First-principles data

- monoclinic As2Te3: HSE06+SOC intrinsic thermopower at 300 K -256 uV/K, intrinsic thermopower at 600 K -189 uV/K, intrinsic thermopower at 900 K -168 uV/K
- β-KBiSe2: r²SCAN+SOC (remark: The undoped crystal's own electrons and holes change the coefficient by 10 μV/K or more up to 10¹⁹ per cm³ at 900 K, and the second set's often at heavier doping and lower temperature too. Those values, of which some even have their sign reversed, hang on the gap, and on giving electrons and holes the same relaxation time. r2SCAN usually makes a gap too narrow. HSE06 gives these bands a gap of 1.17 eV) undoped thermopower at 600 K with ∇T along a -515 uV/K, undoped thermopower at 900 K with ∇T along a -332 uV/K, thermoelectric power of the undoped crystal parallel to the c axis at 600 K -520 uV/K, thermoelectric power of the undoped crystal parallel to the c axis at 900 K -274 uV/K
- HfNb3O6 [R-3]: r²SCAN+SOC (remark: The undoped crystal's own electrons and holes change the coefficient by 10 μV/K or more up to 10¹⁸ per cm³ at 900 K, and the second set's often at heavier doping and lower temperature too. Those values hang on the gap, and on giving electrons and holes the same relaxation time. r2SCAN usually makes a gap too narrow. HSE06 gives these bands a gap of 2.00 eV) intrinsic thermopower at 900 K 279 uV/K
- ThAl4C4 [I4/m]: r²SCAN+SOC (remark: The undoped crystal's own electrons and holes change the coefficient by 10 μV/K or more up to 10¹⁹ per cm³ at 300 K, up to 10²⁰ at 600 K and up to 10²⁰ at 900 K, and the second set's often at heavier doping and lower temperature too. Those values, of which some even have their sign reversed, hang on the gap, and on giving electrons and holes the same relaxation time. r2SCAN usually makes a gap too narrow. HSE06 gives these bands a gap of 0.35 eV) intrinsic thermopower at 300 K -152 uV/K, intrinsic thermopower at 600 K -90 uV/K, intrinsic thermopower at 900 K -57 uV/K
- Hf2TeS6 [C2/m]: r²SCAN+SOC (remark: The undoped crystal's own electrons and holes change the coefficient by 10 μV/K or more up to 10¹⁸ per cm³ at 900 K, and the second set's often at heavier doping and lower temperature too. Those values hang on the gap, and on giving electrons and holes the same relaxation time. r2SCAN usually makes a gap too narrow. HSE06 gives these bands a gap of 1.75 eV) Seebeck coefficient along the most conductive principal axis at 900 K without doping -515 uV/K, thermoelectric power of the undoped crystal along its second-best conducting axis at 900 K 26 uV/K, 900 K undoped thermopower along the axis of third-highest σ 404 uV/K
- Li3TbBi2 [P-3m1]: r²SCAN+SOC (remark: The undoped crystal's own electrons and holes change the coefficient by 10 μV/K or more up to 10²⁰ per cm³ at 300 K, up to 10²⁰ at 600 K and up to 10²⁰ at 900 K, and the second set's often at heavier doping and lower temperature too. Those values, of which some even have their sign reversed, hang on the overlap, and on giving electrons and holes the same relaxation time. r2SCAN can close a real gap. In the DFT code and without spin-orbit coupling, HSE06 gives these bands a gap of 0.02 eV) intrinsic thermopower at 300 K -17 uV/K, intrinsic thermopower at 600 K -24 uV/K, intrinsic thermopower at 900 K -25 uV/K
- chalcopyrite CdGeP2 [I-42d]: HSE06+SOC undoped thermopower at 900 K with ∇T along a -490 uV/K, thermoelectric power of the undoped crystal parallel to the c axis at 900 K -444 uV/K
- Zn(NH3)2Se4 [P2_1]: r²SCAN+SOC (remark: The undoped crystal's own electrons and holes change the coefficient by 10 μV/K or more up to 10¹⁸ per cm³ at 900 K, and the second set's often at heavier doping and lower temperature too. Those values hang on the gap, and on giving electrons and holes the same relaxation time. r2SCAN usually makes a gap too narrow. HSE06 gives these bands a gap of 1.80 eV) Seebeck coefficient along the most conductive principal axis at 600 K without doping -1050 uV/K, Seebeck coefficient along the most conductive principal axis at 900 K without doping -749 uV/K, thermoelectric power of the undoped crystal along its second-best conducting axis at 600 K -310 uV/K, thermoelectric power of the undoped crystal along its second-best conducting axis at 900 K -385 uV/K, 600 K undoped thermopower along the axis of third-highest σ 757 uV/K, 900 K undoped thermopower along the axis of third-highest σ 587 uV/K
- PdSnSe4 [C2/m]: r²SCAN+SOC (remark: The undoped crystal's own electrons and holes change the coefficient by 10 μV/K or more up to 10¹⁹ per cm³ at 300 K, up to 10¹⁹ at 600 K and up to 10²⁰ at 900 K, and the second set's often at heavier doping and lower temperature too. Those values, of which some even have their sign reversed, hang on the gap, and on giving electrons and holes the same relaxation time. r2SCAN usually makes a gap too narrow. HSE06 gives these bands a gap of 0.32 eV) 300 K undoped thermopower along the axis of third-highest σ 100 uV/K, 600 K undoped thermopower along the axis of third-highest σ 38 uV/K, 900 K undoped thermopower along the axis of third-highest σ 9 uV/K
- ScNbPt2Sn2 [Pmn2_1]: r²SCAN+SOC (remark: The undoped crystal's own electrons and holes change the coefficient by 10 μV/K or more up to 10¹⁸ per cm³ at 600 K and up to 10¹⁹ at 900 K, and the second set's often at heavier doping and lower temperature too. Those values, of which some even have their sign reversed, hang on the gap, and on giving electrons and holes the same relaxation time. HSE06 gives these bands a gap of 0.88 eV) thermoelectric power of the undoped crystal parallel to the c axis at 300 K -502 uV/K, thermoelectric power of the undoped crystal parallel to the c axis at 600 K -275 uV/K, thermoelectric power of the undoped crystal parallel to the c axis at 900 K -198 uV/K
- Cu3NbO4 [I-42m]: HSE06+SOC undoped thermopower at 900 K with ∇T along a -692 uV/K, thermoelectric power of the undoped crystal parallel to the c axis at 900 K -626 uV/K
- ThAgPO [P4/nmm]: r²SCAN+SOC (remark: The undoped crystal's own electrons and holes change the coefficient by 10 μV/K or more up to 10¹⁸ per cm³ at 300 K, up to 10¹⁹ at 600 K and up to 10¹⁹ at 900 K, and the second set's often at heavier doping and lower temperature too. Those values hang on the gap, and on giving electrons and holes the same relaxation time. r2SCAN usually makes a gap too narrow. HSE06 gives these bands a gap of 0.30 eV) undoped thermopower at 300 K with ∇T along a -49 uV/K, undoped thermopower at 600 K with ∇T along a -36 uV/K, undoped thermopower at 900 K with ∇T along a -19 uV/K, thermoelectric power of the undoped crystal parallel to the c axis at 300 K 85 uV/K, thermoelectric power of the undoped crystal parallel to the c axis at 600 K 80 uV/K, thermoelectric power of the undoped crystal parallel to the c axis at 900 K 92 uV/K
- rock-salt LaAs: r²SCAN+SOC (remark: The undoped crystal's own electrons and holes change the coefficient by 10 μV/K or more up to 10¹⁹ per cm³ at 300 K, up to 10²⁰ at 600 K and up to 10²⁰ at 900 K, and the second set's often at heavier doping and lower temperature too. Those values, of which some even have their sign reversed, hang on the overlap, and on giving electrons and holes the same relaxation time. r2SCAN can close a real gap. HSE06 gives these bands no gap) intrinsic thermopower at 300 K -60 uV/K, intrinsic thermopower at 600 K -58 uV/K, intrinsic thermopower at 900 K -43 uV/K
- SrAg2Te2 [P-3m1]: r²SCAN+SOC intrinsic thermopower at 600 K -582 uV/K, intrinsic thermopower at 900 K -371 uV/K
- Li2TaO3 [C2/m]: HSE06+SOC Seebeck coefficient along the most conductive principal axis at 900 K without doping -113 uV/K, thermoelectric power of the undoped crystal along its second-best conducting axis at 900 K 703 uV/K, 900 K undoped thermopower along the axis of third-highest σ -588 uV/K
- AuScSnTe3 [P2_1/m]: r²SCAN+SOC (remark: The undoped crystal's own electrons and holes change the coefficient by 10 μV/K or more up to 10¹⁹ per cm³ at 600 K and up to 10²⁰ at 900 K, and the second set's often at heavier doping and lower temperature too. Those values hang on the gap, and on giving electrons and holes the same relaxation time. r2SCAN usually makes a gap too narrow. HSE06 gives these bands a gap of 0.54 eV) 300 K undoped thermopower along the axis of third-highest σ 303 uV/K, 600 K undoped thermopower along the axis of third-highest σ 79 uV/K, 900 K undoped thermopower along the axis of third-highest σ 14 uV/K